Calculated properties

At the DFT-r2SCAN level, crystalline GaAlAs2 (P-4m2) with 3.4×10²⁰ cm⁻³ of Si impurities at 3.12% Al-site occupancy (chemically ordered alloy, periodic neutral impurities, r2SCAN lattice of the undoped host, spin-orbit coupling neglected) (remark: the same calculation in HSE06 missed its lab check; the sampled k-points may miss some valleys) shows a Fermi level position with respect to the valence band edge (EF − Ev) of 1.780 eV, an increase in the optical absorption threshold energy of 0.287 eV, a conduction-electron optical mass m_opt of 0.278 m₀ and an ωp (unscreened) of 1.30 eV. At the LAK on r2SCAN geometries level, cubic ZnS (F-43m) with Br/(Br+S) = 6.25% (1.6×10²¹ cm⁻³) (periodically repeated neutral dopants, lattice constants fixed at the undoped r2SCAN values, no SOC) (remark: the same calculation in HSE06 missed its lab check; the Fermi level is uncertain; the sampled k-points may miss some valleys) shows a Fermi level position with respect to the valence band edge (EF − Ev) of 4.254 eV and an increase in the optical absorption threshold energy of 1.211 eV. According to HSE06 on r2SCAN geometries, ZnTe (F-43m) with I on 3.12% of the Te sites (5.6×10²⁰ cm⁻³) (periodic array of neutral dopants, at the undoped r2SCAN+rVV10 lattice, no spin-orbit coupling) (remark: this method missed its lab check; the sampled k-points may miss some valleys) has a Fermi level position with respect to the valence band edge (EF − Ev) of 2.892 eV, an increase in the optical absorption threshold energy of 0.675 eV, a conduction-electron optical mass m_opt of 0.253 m₀ and an ωp (unscreened) of 1.74 eV. According to LAK on r2SCAN geometries, H_O-substituted α-Ga2O3 (R-3c) at an H fraction of 1.04% on the O site, 6.5×10²⁰ cm⁻³ (periodically repeated neutral dopants, lattice constants fixed at the undoped r2SCAN values, no SOC) (remark: the same calculation in HSE06 missed its lab check; the Fermi level is uncertain) has a Fermi level position with respect to the valence band edge (EF − Ev) of 4.703 eV. At the LAK on r2SCAN geometries level, Ta-doped InGaZnO4 (R3m, 4% of In sites, 4.9×10²⁰ cm⁻³) (non-SOC calculation, crystal with distinct Ga and Zn layers, ordered array of charge-neutral dopants, undoped lattice constants from r2SCAN) (remark: the same calculation in HSE06 missed its lab check; the Fermi level is uncertain) shows a Fermi level position with respect to the valence band edge (EF − Ev) of 2.992 eV and an increase in the optical absorption threshold energy of 1.024 eV. At the DFT-r2SCAN level, MgZnO2 (Pmc21) with W on 3.12% of the Mg sites (6.6×10²⁰ cm⁻³) (ordered alloy, periodic array of neutral dopants, at the undoped r2SCAN lattice, site symmetry m, no spin-orbit coupling) (remark: the same calculation in HSE06 missed its lab check; another form is close in energy, and other methods may prefer it) shows a Fermi level position with respect to the valence band edge (EF − Ev) of 3.408 eV, an increase in the optical absorption threshold energy of 0.760 eV, a conduction-electron optical mass m_opt of 0.481 m₀ and an ωp (unscreened) of 1.38 eV. According to LAK on r2SCAN geometries, Sn-doped BP (F-43m, 6.25% of B sites substituted, 2.7×10²¹ cm⁻³) (periodically repeated neutral dopants, lattice constants fixed at the undoped r2SCAN values, no SOC) (remark: the same calculation in HSE06 missed its lab check; the Fermi level is uncertain) has a Fermi level position with respect to the valence band edge (EF − Ev) of 1.914 eV. At the HSE06 on r2SCAN geometries level, Zr-doped α-Ga2O3 (R-3c) with 6.25% of the Ga sites substituted (2.6×10²¹ cm⁻³) (periodically repeated neutral dopants, lattice constants fixed at the undoped r2SCAN values, no SOC) (remark: this method missed its lab check; the Fermi level is uncertain) shows a Fermi level position with respect to the valence band edge (EF − Ev) of 6.413 eV. At the DFT-r2SCAN level, I-doped ZnO (P63mc, 1.39% of O sites substituted, 5.9×10²⁰ cm⁻³) (periodically repeated neutral dopants, lattice constants fixed at the undoped r2SCAN values, no SOC) (remark: the same calculation in HSE06 missed its lab check) shows a Fermi level position with respect to the valence band edge (EF − Ev) of 2.111 eV, an increase in the optical absorption threshold energy of 0.966 eV, a conduction-electron optical mass m_opt of 0.394 m₀ and an ωp (unscreened) of 1.43 eV. At the DFT-r2SCAN level, GaSb:Te (F-43m, N_Te = 2.7×10²⁰ cm⁻³, 1.56% of Sb sites) (periodically arranged neutral impurities, cell dimensions from r2SCAN+rVV10 for the undoped crystal, no spin-orbit interaction) (remark: the same calculation in HSE06 missed its lab check; the sampled k-points may miss some valleys) shows a Fermi level position with respect to the valence band edge (EF − Ev) of 0.924 eV, an increase in the optical absorption threshold energy of 0.449 eV, a conduction-electron optical mass m_opt of 0.157 m₀ and an ωp (unscreened) of 1.55 eV. At the LAK on r2SCAN geometries level, MgZnO2(Pmc21):Nb_Zn 6.25%, 1.3×10²¹ cm⁻³ (chemically ordered alloy, periodic neutral impurities, r2SCAN lattice of the undoped host, spin-orbit coupling neglected) (remark: the same calculation in HSE06 missed its lab check) shows a Fermi level position with respect to the valence band edge (EF − Ev) of 3.929 eV, an increase in the optical absorption threshold energy of 1.085 eV, a conduction-electron optical mass m_opt of 0.523 m₀ and an ωp (unscreened) of 1.87 eV. According to TASK on r2SCAN geometries, I-doped wurtzite CdSe (P6₃mc) with I on 1.39% of the Se sites (2.4×10²⁰ cm⁻³) (periodically arranged neutral impurities, cell dimensions from r2SCAN+rVV10 for the undoped crystal, no spin-orbit interaction) (remark: the same calculation in HSE06 missed its lab check) has a Fermi level position with respect to the valence band edge (EF − Ev) of 2.753 eV, an increase in the optical absorption threshold energy of 0.763 eV, a conduction-electron optical mass m_opt of 0.276 m₀ and an ωp (unscreened) of 1.11 eV. According to HSE06 on r2SCAN geometries, AlAs:Te (F-43m, N_Te = 3.4×10²⁰ cm⁻³, 1.56% of As sites) (periodically repeated neutral dopants, lattice constants fixed at the undoped r2SCAN values, no SOC) (remark: this method missed its lab check) has a Fermi level position with respect to the valence band edge (EF − Ev) of 2.283 eV, a conduction-electron optical mass m_opt of 0.362 m₀ and an ωp (unscreened) of 1.14 eV.